First-principles data

crystal	symmetry	method	ΔE<sub>f</sub> [eV/atom]
rhombohedral BaSr<sub>2</sub>Si<sub>6</sub>	R-3, rhombohedral	r2SCAN meta-GGA	-0.4